r²SCAN+rVV10 predicts that Ba3MnUS6 in R-3c (at 600 K) has a lattice thermal conductivity within one 100 nm grain (a) of 0.79 W/(m K), a lattice thermal conductivity within one 100 nm grain (b) of 0.79 W/(m K) and a lattice thermal conductivity within one 100 nm grain (c) of 1.1 W/(m K).

r²SCAN+U predicts that rhombohedral Mg2CrV3O8 in R-3, no. 148 (at 300 K) has a lattice thermal conductivity within one 100 nm grain (a) of 14 W/(m K), a lattice thermal conductivity within one 100 nm grain (b) of 14 W/(m K) and a lattice thermal conductivity within one 100 nm grain (c) of 15 W/(m K).

DFT-r2SCAN gives monoclinic LaYO2(O2) in Cm, no. 8 (at 600 K) a lattice thermal conductivity within one 100 nm grain (a) of 3.6 W/(m K), a lattice thermal conductivity within one 100 nm grain (b) of 3.3 W/(m K) and a lattice thermal conductivity within one 100 nm grain (c) of 2.5 W/(m K).

r²SCAN+rVV10 predicts that tetragonal BaSr3Sb2O in I4mm, no. 107 (at 600 K) has a lattice thermal conductivity within one 100 nm grain (a) of 1.3 W/(m K), a lattice thermal conductivity within one 100 nm grain (b) of 1.3 W/(m K) and a lattice thermal conductivity within one 100 nm grain (c) of 0.54 W/(m K).